Simulation summary

gas-phase protolysis Cu(acac)2 + (CH3)2NNH2 → Cu(CH3N(CH3)NH)(acac) + Hacac, Hacac: acetylacetone (enol), acac: acetylacetonate; ωB97M-V//ωB97X-D3(BJ); Eckart tunneling coefficient of the highest-lying transition state at 100 °C: 1; Eckart tunneling coefficient of the highest-lying transition state at 200 °C: 1; Eckart tunneling coefficient of the highest-lying transition state at 300 °C: 1; Eckart tunneling coefficient of the highest-lying transition state at 400 °C: 1